Calculated properties

Calculations on TiP2S8 (P-4n2, No. 118) with r2SCAN+rVV10 yield an occupation n_3d per Ti atom of 2.7, a normalized first moment of the occupied Ti 3d projected density of states about the VBM of -2.25 eV, an occupation n_3p per P atom of 2.8, an occupation n_3p per S atom of 4.4 and a normalized first moment of the occupied S 3p projected density of states about the VBM of -2.91 eV. Calculations on Y2NbIr4Ga3 (P-4m2, No. 115) with DFT (r2SCAN) yield an occupation n_4d per Y atom of 1.8, a DOS-weighted average of E − EF over occupied Y 4d states of -2.74 eV, an occupation n_4d per Nb atom of 4.1, a DOS-weighted average of E − EF over occupied Nb 4d states of -2.96 eV, an occupation n_5d per Ir atom of 8.0 and a DOS-weighted average of E − EF over occupied Ir 5d states of -2.89 eV. With r2SCAN+U, we obtain for monoclinic Na3Fe2(PO4)3 (C2/c, No. 15) an occupation n_3d per Fe atom of 5.6, a normalized first moment of the occupied Fe 3d projected density of states about the VBM of -5.78 eV, an occupation n_3p per P atom of 1.0, a normalized first moment of the occupied P 3p projected density of states about the VBM of -4.98 eV, an occupation n_2p per O atom of 5.1 and a normalized first moment of the occupied O 2p projected density of states about the VBM of -2.75 eV. Calculations on Ag2In2GeSe6 (Cc, No. 9) with r2SCAN+rVV10 yield an occupation n_4d per Ag atom of 9.9, a normalized first moment of the occupied Ag 4d projected density of states about the VBM of -3.02 eV, an occupation n_5s per In atom of 1.0, a normalized first moment of the occupied In 5s projected density of states about the VBM of -6.00 eV, an occupation n_5p per In atom of 1.6 and an occupation n_4s per Ge atom of 1.3. Calculations on CaMgAuIn (Cmc21, No. 36) with DFT (r2SCAN) yield an occupation n_5d per Au atom of 9.7, a DOS-weighted average of E − EF over occupied Au 5d states of -5.14 eV, an occupation n_5s per In atom of 1.6, a DOS-weighted average of E − EF over occupied In 5s states of -5.64 eV, an occupation n_5p per In atom of 3.2 and a DOS-weighted average of E − EF over occupied In 5p states of -2.24 eV. With DFT (r2SCAN), we obtain for Hf5Ge3P (P63/mcm) an occupation n_3p per P atom of 3.6 and a DOS-weighted average of E − EF over occupied P 3p states of -4.48 eV. With r2SCAN+rVV10, we obtain for LaCmO2Br2 (P4mm, No. 99) an occupation n_5d per La atom of 1.2, a normalized first moment of the occupied La 5d projected density of states about the VBM of -2.42 eV, an occupation n_4f per La atom of 0.2, a normalized first moment of the occupied La 4f projected density of states about the VBM of -1.43 eV, a Cm 6d electron count per atom (filled states) of 1.2 and a centre of the filled Cm 6d band with respect to the valence band maximum of -2.35 eV. Calculations on Er2Ru3Ge5 (Ibam, No. 72) with DFT (r2SCAN) yield an occupation n_5d per Er atom of 2.1, a DOS-weighted average of E − EF over occupied Er 5d states of -3.03 eV, an occupation n_4d per Ru atom of 7.5, a DOS-weighted average of E − EF over occupied Ru 4d states of -2.66 eV, an occupation n_4s per Ge atom of 1.3 and a DOS-weighted average of E − EF over occupied Ge 4s states of -9.31 eV. Calculations on SrHgCd (P-6m2, No. 187) with DFT (r2SCAN) yield an occupation n_5d per Hg atom of 10, a DOS-weighted average of E − EF over occupied Hg 5d states of -7.49 eV, an occupation n_4d per Cd atom of 10 and a DOS-weighted average of E − EF over occupied Cd 4d states of -9.17 eV. With DFT (r2SCAN), we obtain for CuInHfS4 (Imma, No. 74) an occupation n_3d per Cu atom of 9.7, a normalized first moment of the occupied Cu 3d projected density of states about the VBM of -1.42 eV, an occupation n_5s per In atom of 0.9, a normalized first moment of the occupied In 5s projected density of states about the VBM of -6.78 eV, an occupation n_5p per In atom of 1.5 and an occupation n_5d per Hf atom of 2.5. With DFT (r2SCAN), we obtain for Nb5H4 (I4/m, No. 87) an occupation n_4d per Nb atom of 4.2, a DOS-weighted average of E − EF over occupied Nb 4d states of -2.07 eV, an occupation n_1s per H atom of 1.0 and a DOS-weighted average of E − EF over occupied H 1s states of -6.92 eV. Calculations on Pt7SnSi2 (I4/mmm, No. 139) with DFT (r2SCAN) yield an occupation n_5d per Pt atom of 9.0, a DOS-weighted average of E − EF over occupied Pt 5d states of -3.83 eV, an occupation n_5s per Sn atom of 1.4, a DOS-weighted average of E − EF over occupied Sn 5s states of -8.42 eV, an occupation n_5p per Sn atom of 2.6 and a DOS-weighted average of E − EF over occupied Sn 5p states of -5.11 eV. With DFT (r2SCAN), we obtain for Y8CoIn3 (P63mc, No. 186) an occupation n_5p per In atom of 2.6 and a DOS-weighted average of E − EF over occupied In 5p states of -1.73 eV. Calculations on Hg3OCl4 (P213, No. 198) with DFT (r2SCAN) yield an occupation n_5d per Hg atom of 9.8, a normalized first moment of the occupied Hg 5d projected density of states about the VBM of -5.08 eV, an occupation n_2p per O atom of 5.1, a normalized first moment of the occupied O 2p projected density of states about the VBM of -2.51 eV, an occupation n_3p per Cl atom of 5.6 and a normalized first moment of the occupied Cl 3p projected density of states about the VBM of -1.46 eV. Calculations on La7Bi3N2 (I4/mmm, No. 139) with r2SCAN+rVV10 yield an occupation n_5d per La atom of 2.0, a DOS-weighted average of E − EF over occupied La 5d states of -2.20 eV, an occupation n_4f per La atom of 0.2, a DOS-weighted average of E − EF over occupied La 4f states of -2.00 eV, an occupation n_6s per Bi atom of 1.6 and a DOS-weighted average of E − EF over occupied Bi 6s states of -11.08 eV. Calculations on LaYTe3 (Pnma, No. 62) with r2SCAN+rVV10 yield an occupation n_5d per La atom of 1.9, an occupation n_4f per La atom of 0.2, a normalized first moment of the occupied La 4f projected density of states about the VBM of -1.66 eV, an occupation n_4d per Y atom of 1.8, an occupation n_5s per Te atom of 1.7 and a normalized first moment of the occupied Te 5s projected density of states about the VBM of -10.69 eV.